We ran ωB97M-V//ωB97X-D3(BJ) on the vapor-phase ligand metathesis of WO2Cl2 with GeH4 giving WH(O)2Cl and GeH3Cl (remark: not checked against measurements) and found that its enthalpy of the singlet transition state relative to the separated reactants at 298 K is 117.3 kJ/mol.

When the reaction Hf-O + NH3 → Hf-NH2 + H-O of one molecule with one Hf-O bond in amorphous HfAl2O5 network (for one 2.12 Å bond chosen as representative, with 6 O around the Hf under attack and 2 Al plus 1 Hf around the leaving O, at 117° and 132° to the bond) is calculated with r2SCAN+rVV10 (remark: this method missed its lab check on reaction energies; a learned potential made the glass; other bonds change too; the search is unsure in glasses with a metal; the attacked bond doesn't fully break), the energy of reaction from the separated gas molecule and glass, negative when energetically favored is 1.85 eV.

When CH3NCCH adsorbed on the Al/Cu-terminated (101) surface of θ-CuAl2 is calculated with rev-vdW-DF2, the length of the longest C-N bond within the adsorbed species is 1.47 Å.

When a C atom (in C6H16NSi; bonded to H, N and 2 C; one of 2 alike) of reacted SiH3(NiPr2) (split into C6H16NSi (on O) and H (on Si)) on a-SiO2 with OH coverage of 4.1 nm⁻² (coverage = 0.69/nm2) is calculated with HSE06 ΔSCF on r2SCAN+rVV10 geometries (remark: not checked against measurements; one small patch, and a learned potential made the glass; the surface is metastable, as it has a lower form; other products may be lower), the core-level C 1s binding-energy shift (relative to C bonded to H, N and 2 C in gaseous SiH3(NiPr2)) is 0.20 eV.

We ran r2SCAN+rVV10 on a slab model of the orthorhombic Pca21 Hf0.5Zr0.5O2 (101) surface (free-standing, 8 cation layers) (P along c, Hf and Zr ordered on alternate planes, F substituted for 3 O per 37 Å² on each face, 2 F per O removed) (remark: not checked against measurements; it may have no barrier to the lower form; only metastable) and found that its mean F–cation separation for F bonded to 4 cations in the interior of the film is 2.38 Å and its average Bader charge of μ4-F in the interior of the film is -0.80 e.

We ran HSE06 on r2SCAN geometries on a Zn atom (neighbours O at 1.86, 1.92, 2.05 and 2.28 Å; nearest metal Ga at 2.73 Å; 1.53 Å from the defect) at an O vacancy (charge +2; the missing O was bonded to 2 Ga and 1 Zn; nearest metals Zn at 1.5 Å, Ga at 2.1 Å, Ga at 2.9 Å, Zn at 3.1 Å and Ga at 3.3 Å) in amorphous oxide of Ga and Zn in the atomic ratio 1:1 (remark: such values missed their lab check; a learned potential made the glass; includes a lasting rearrangement of the glass; the sign means little, as η is near 1) and found that its ⁶⁷Zn quadrupolar coupling constant C_Q is 35.2 MHz and its quadrupolar asymmetry parameter η_Q is 0.94.

When one impact of a neutral 15 eV Ar atom on amorphous InGaZnO4 with no surface termination (perpendicular incidence, aimed 0.1 Å off the highest In atom, path 1.69 Å from O (at the top) and 0.10 Å from In (1.2 Å below the top), substrate at 0 K, depths from the host's highest atom, positive downward, negative above) is calculated with r2SCAN molecular dynamics (remark: one trajectory, not a mean; a learned potential made the glass), the instantaneous separation r between the projectile and its nearest neighbour at 54.1 fs is 2.50 Å, the instantaneous separation r between the projectile and its nearest neighbour at 66.8 fs is 2.89 Å and the instantaneous separation r between the projectile and its nearest neighbour at 79.3 fs is 3.63 Å.

We ran DFT (r2SCAN) on a missing oxygen atom (V_O) in zircon (O4SiZr) (N↑ − N↓ equivalent to 1 μB at q = -1 and 0 μB at q = -2, higher-lying local minimum at q = -1) (remark: the spin is unsure; a lower electronic state was found; this method missed its lab check) and found that its transition level ε(-/2-) measured from the VBM is 5.14 eV and its transition level ε(-/2-) measured down from the CBM is 0.10 eV.

When a C atom (bonded to 3 H and C; one of 3 alike) of intact adsorbed Ta(NtBu)(NMe2)3 on hydroxyl-terminated α-Al2O3(0001) at a bridging OH coverage of 15.3 nm⁻² (coverage = 0.73/nm2) is calculated with r2SCAN+rVV10, the r(C-H) is 1.09 Å, the internuclear distance of the carbon-carbon bond is 1.53 Å and the vertical distance above the highest heavy atom of the adsorbate-free surface is 5.0 Å.

When Ga vacancy (V_Ga) near the heterojunction of pseudomorphic Al0.25Ga0.75N with GaN(0001) (GaN side of interface 2, the N-face (000-1) of GaN facing Al0.25Ga0.75N, 4.2 Å in, 4 N neighbours) is calculated with hybrid DFT (HSE06) (remark: one site in one model; a broken-symmetry spin state; this method missed its lab check), the effective correlation energy U (negative for negative-U behavior), charge state 0 is 0.67 eV.

We ran HSE06 on r2SCAN geometries on an O atom (bonded to 2 In and 2 Zn at 1.95 to 2.24 Å) in amorphous oxide of In and Zn in the atomic ratio 2:1 (non-defective cell, melt-quench realization 5) (remark: such values missed their lab check; a learned potential made the glass) and found that its electric quadrupole coupling constant C_Q of the O-17 nucleus is 2.73 MHz.

We ran PBEsol ΔSCF on r2SCAN+rVV10 geometries on a Si atom (bonded to 3 C and N) of intact adsorbed SiMe3(NMe2) on AlN(0001) with 3/4 ML of F (1 ML = one per top-layer Al atom) (coverage = 1.00/nm2) (remark: not checked against measurements; the slab has an unscreened polarization field; a bond of the surface opens) and found that its Si 2p3/2 binding energy shift with respect to Si bound to one N and 3 C in gaseous (dimethylamino)trimethylsilane is 0.98 eV.

When the aqueous conversion of [Au(C2H3N3)2(H2O)2]³⁺ (square planar, singlet, ligand bound by 2 ring N, protonated at ring N ×2) to [Au(C2H3N3)(C2H4N3)(OH)(H2O)]³⁺ (square planar, singlet, ligand bound by 2 ring N, protonated at ring N ×3) (balanced by liquid water; ligand, in any protonation state: 1,2,4-triazole) is calculated with ωB97M-V/SMD//B3LYP-D4 with 12 explicit outer waters and a learned potential's vibrations (remark: not checked against measurements; unsure by about 10 kJ/mol), the standard Gibbs energy change at 25 °C is 34.0 kJ/mol.

We ran DFT (r2SCAN) on an interfacial N dangling bond backed by two Si and one Ga, with F added, in Si3N4 on the polar faces of Al0.25Ga0.75N (1.1 Å into amorphous Si3N4 from interface 1 (metal-polar Al0.25Ga0.75N(0001)/Si3N4)) (remark: one site in one model; one charge is only metastable; the glass itself may hold the carrier; a lower structure may be missing; the passivant also bonds to other atoms; the carrier is trapped on other atoms nearby; the same calculation in HSE06 missed its lab check) and found that its Fermi level position above the Al0.25Ga0.75N VBM where the stable charge state changes between +2 and +1 is -0.32 eV.

When a substitutional aluminum impurity at the silicon site complexed with a missing carbon atom (Al_Si–V_C) in beta-CSi (3C polytype, charge 0, spin 1/2, about Cs symmetry, nucleus: C with 4 Si at 1.86 to 1.89 Å, 4.88 Å from the atom with the most spin, mean of 2 alike) is calculated with hybrid DFT (HSE06), the A(¹³C) principal value (smallest in magnitude) is 20.8 MHz, the A(¹³C) principal value (second largest in magnitude) is 21.0 MHz, the ¹³C hyperfine principal value A_zz (largest in magnitude) is 31.5 MHz and the part of the ¹³C hyperfine constant a_iso due to core-electron spin polarization is -3.25 MHz.

When an O atom (bonded to 4 Hf at 2.07 to 2.35 Å; 2.6 Å from the defect's centre; 2.4 Å into the monoclinic HfO2 from the interface) at an O vacancy (charge +2; 3.5 Å into the monoclinic HfO2 from the interface) in a stack of m-phase HfO2(001) on an amorphous SiO2 layer is calculated with hybrid DFT (HSE06) (remark: one small model of the interface; atoms move off their sites; the defect has rebonded away from its first site), the q_IAO(O) in the ground state is -0.82 e.

When an O atom (bonded to 2 Ga and 1 Zn; 2.80 Å from the defect) at an O vacancy with one H 3.9 Å away (charge -1; as H on metal; the missing O was bonded to 2 Ga and 1 Zn; the metals nearest to the vacant site are Ga at 1.3 Å, Ga at 2.1 Å, In at 2.1 Å, Ga at 3.3 Å and Ga at 3.4 Å) in amorphous phase of In-Ga-Zn-O with 1:2:1 cation stoichiometry is calculated with DFT (r2SCAN) (remark: such values missed their lab check; a learned potential made the glass; metals trap two of the electrons, and in HSE06 such forms are almost never as stable as charge +1), the electric quadrupole coupling constant C_Q of the O-17 nucleus is 5.70 MHz and the quadrupolar asymmetry parameter η_Q is 0.43.

When an O vacancy with 2 N in place of 2 O beside it (charge +4; 0.9 Å into the amorphous Al2O3 from the interface; nearest its centre are N at 0.9 Å, N at 1.1 Å and In at 2.3 Å) in a stack of amorphous Al2O3 layer on a bixbyite-structured In2O3(001) substrate is calculated with PBEsol on HSE06 geometries (remark: atoms' shifts narrowly missed their lab check; one small model of the interface; includes a wider rearrangement of the stack; atoms move off their sites), the O 1s ΔBE due to the defect (initial state, single atom, r = 4.1 Å from the defect centre) is 1.02 eV and the O 1s ΔBE due to the defect (initial state, single atom, r = 4.5 Å from the defect centre) is 0.91 eV.

When the band of the antisymmetric deformation of CH3 bonded to N (3 modes per cell) at the reacting site after the step SiMe3(NMe2) → SiMe3* + NMe2* on bare InAs(110) (1.6 nm² cell) is calculated with DFT (PBEsol) (remark: not checked against measurements; the product may have lower forms; rough, from few k-points), the total in-plane IR intensity per cell (both components added) is 60 km/mol.

We ran DFT (r2SCAN) on an N vacancy with added 2 H near the interface of Al2O3 on GaN(0001) (6.2 Å into the GaN from interface 2, the N face, (000-1), of GaN against Al2O3) (remark: one site in one model; the passivant doesn't stay bonded at the defect; the same calculation in HSE06 missed its lab check) and found that its Fermi level position above the GaN VBM where the stable charge state changes between +3 and +1 is 0.23 eV.

We ran LAK ΔSCF on r2SCAN geometries on an O atom (neighbours Ga at 1.92 Å (which has 4 O), Zn at 1.95 Å (3 O), Zn at 2.00 Å (4 O), Ga at 2.12 Å (5 O); 2.38 Å from the defect) at an O vacancy holding two H (charge 0; as two H on metals; the missing O was bonded to 2 Ga and 1 Zn; nearest metals Ga at 2.0 Å, Zn at 2.0 Å, Ga at 2.3 Å, Ga at 3.2 Å and Ga at 3.2 Å) in amorphous Ga-Zn oxide (Ga:Zn = 2:1) (remark: not checked against measurements; a learned potential made the glass) and found that its O 1s core-level shift (CLS) from the mean O binding energy in the pristine film is 0.46 eV.

When a substitutional vanadium impurity at the silicon site in hexagonal tantalum silicide (TaSi2) (P6222, #180) (rich limits from the elemental reference phases or the onset of spontaneous vacancy formation, neglecting secondary compound phases) is calculated with optB86b-vdW on r2SCAN geometries (remark: not checked against measurements), the defect formation energy of dissolved V, Ta-rich chemical potentials, bulk V reference is 0.63 eV and the defect formation energy of dissolved V, Si-rich chemical potentials, bulk V reference is 1.31 eV.

When interstitial H near the interface of nitrided SiO2 on Si(110) (z = 0.5 Å into a-SiO2 (z = 0 at interface 1), nearest bonded atoms 1 N at q = +1 and 1 Si at q = -1) is calculated with hybrid DFT (HSE06) (remark: one site in one model; the H stays a proton, with its electrons on the stack's own atoms; this method missed its lab check), the effective correlation energy U (negative for negative-U behavior), charge state 0 is -0.59 eV.

When CN adlayer on the Rh(100) surface (A = 1.16 nm²) is calculated with rev-vdW-DF2, the surface work function at 6.9 adsorbates/nm² is 6.51 eV, the average net Bader charge on each adsorbate at 6.9 nm^-2 is -0.57 e, the surface work function at 8.6 adsorbates/nm² is 7.61 eV, the average net Bader charge on each adsorbate at 8.6 nm^-2 is -0.45 e, the surface work function at 10.3 adsorbates/nm² is 8.02 eV and the average net Bader charge on each adsorbate at 10.3 nm^-2 is -0.43 e.

We ran DFT (r2SCAN) on a substitutional tin impurity at the aluminum site (Sn_Al) in zinc-blende AlAs (minimum-energy configuration at every charge state) (remark: not checked against measurements) and found that its isotropic elastic dipole in charge state +1 with the Fermi level at the VBM (positive for lattice expansion) is 4.7 eV.

When a substitutional bismuth impurity at the lanthanum site (Bi_La) in hexagonal La2O3 (N↑ − N↓ equivalent to 0 μB at q = +2 and 1 μB at q = +1) is calculated with DD-r2SCAN (remark: one charge is never the lowest (negative U)), the transition level ε(2+/+) measured from the VBM is 2.29 eV and the transition level ε(2+/+) measured down from the CBM is 3.75 eV.

When one impact of a neutral 25 eV Ar atom on free-standing SLG (normal incidence, impact parameters 0.76 Å and 0.86 Å to two topmost C atoms, T = 0 K) is calculated with r2SCAN molecular dynamics (remark: one trajectory, not a mean), the end-of-run kinetic energy of the non-escaping atoms at t = 172 fs is 6.32 eV, the potential energy change at the end of the simulation (172 fs) is 14.92 eV and the total energy absorbed by the damping that represents the bulk at the final time of 172 fs is 2.55 eV.

When a cluster of 5 Nb atoms on a WSe2 monolayer (lowest-energy structure found, unreacted with the surface) is calculated with DFT (PBEsol) (remark: the same calculation in r2SCAN+rVV10 missed its lab check; the intact adatom is only metastable; the program warned about an electronic state), the −E_form per atom of the adsorbed cluster, relative to isolated adatoms (positive = stable) is 2.82 eV and the dissociation energy for loss of one atom as an isolated adatom is 4.17 eV.

When a freestanding ZrO2 membrane with (001) faces and 6 cation layers, derived from the antipolar orthorhombic Pbca polymorph (indexing cell 10.1 Å × 5.3 Å × 5.1 Å, O-to-NH substitution density of 2 per 53 Å² per side) is calculated with one-shot HSE06 on r2SCAN+rVV10 orbitals and geometries (remark: not checked against measurements; sensitive to the arrangement of H; the k-mesh can miss a band edge), the energy from the valence band maximum to the vacuum level (average of both surfaces) is 7.13 eV, the electron affinity E_vac − E_C (avg. of both sides) is 2.41 eV and the theoretical energy gap (counting any surface states) is 4.7 eV.

When rutile-type TiO2 with 2 substitutional La on the Ti sublattice and 1 vacancy on the O sublattice per 8-formula-unit cell ((110) film with in-plane lattice fixed to SnO2, most favorable arrangement found, P1 symmetry, a ≤ b in the ideal rutile frame) is calculated with DFT (LDA) (remark: not checked against measurements; the rutile cell is probably only metastable; the rutile cell is partly reconstructed; for one orientation of the dopants; the film keeps a shear from its dopants' order), the lattice parameter along the a axis is 4.751 Å, the lattice parameter b is 4.940 Å and the cell length c is 3.222 Å.

When gaseous CuO (name: copper monoxide) is calculated with binary-encounter-Bethe (BEB) theory on G0W0 levels//ωB97X-D3(BJ) (remark: not checked against measurements), the electron-impact total ionization cross section (TICS) at 70 eV is 5.38 Å², the electron-impact total ionization cross section (TICS) at 100 eV is 5.70 Å², the electron-impact total ionization cross section (TICS) at 200 eV is 5.43 Å², the electron-impact total ionization cross section (TICS) at 500 eV is 3.87 Å² and the electron-impact total ionization cross section (TICS) at 1000 eV is 2.57 Å².

When the band of the Hf-O stretch of O bonded to Hf and Ta (mixed with the antisymmetric Hf-O stretch of O bonded to three Hf and Ta; one mode per cell) at the reacting site after the step O-H* + TaCl5 → O-TaCl4* + HCl on hydroxylated (-111) surface of monoclinic HfO2 with 2.3 terminal OH/nm² and 2.3 bridging OH/nm² (simulation cell of 1.3 nm²) is calculated with r2SCAN+rVV10 (remark: not checked against measurements; the product may have lower forms), the integrated IR absorption intensity per cell, polarised along the surface normal is 2.6 km/mol.